Calculated properties

trifluoroacetylacetone (enol) adsorbed on hydroxylated monoclinic HfO2(-111), with 2.3 terminal OH and 2.3 bridging OH per nm², non-dissociative adsorption, θ = 0.76 nm⁻² / r2SCAN+rVV10 (remark: at best metastable, as a reacted form is lower in r2SCAN+rVV10) / shortest O(adsorbate)-Hf(surface) bond length 2.14 Å / shortest C(adsorbate)-O(surface) bond length 1.50 Å / largest C-C bond length change upon adsorption 0.127 Å / maximum change in C–O bond length upon adsorption 0.075 Å / maximum change in O–H bond length upon adsorption -0.027 Å